compound & symmetry & theory & enthalpy of formation [eV/atom] \\
\hline
Li8Ba3Ca3Si4N12 & C2/m & r2SCAN+rVV10 & -1.04 \\